Calculated properties

* RuCo2NiSi2 (space group P3m1): PET-OMat-S (machine-learned potential) atomic volume 11 Å³ per atom
* Sc2OS2 (space group P4/nmm, tetragonal), biaxial ε∥ = +1.2%, (001) plane: r2SCAN atomic volume 18 Å³ per atom
* HgZn4SeTe4 (space group Cm), at 3 GPa: r2SCAN atomic volume 27 Å³ per atom
* W2Sn3S2Se8 (space group P3m1): r²SCAN+rVV10 atomic volume 23 Å³ per atom
* SrCa5Pt3Li3 (space group Cm, monoclinic), pressure: 0.5 GPa: HSE06 atomic volume 28 Å³ per atom
* Y2Pb (space group P4/nmm): rMS-RPBEl atomic volume 30 Å³ per atom
* LaTaN2O (space group P3221, trigonal): AM05 atomic volume 13 Å³ per atom
* Co3Ni3Ge2Si4 (space group Pm, monoclinic), pressure: 4 GPa: BEEF-vdW atomic volume 12 Å³ per atom
* FeMn3Ni3 (space group R3m, rhombohedral): PET-MAD-S 1.6 (machine-learned potential) atomic volume 10 Å³ per atom
* PrScOS2 (space group P4/nmm, tetragonal): PBEsol atomic volume 18 Å³ per atom
* KInI3 (space group R3, rhombohedral): WC atomic volume 43 Å³ per atom
* UPt4B (space group P6/mmm, hexagonal), biaxial ε∥ = +0.5%, (11-20) plane: PET-OMat-S (machine-learned potential) atomic volume 17 Å³ per atom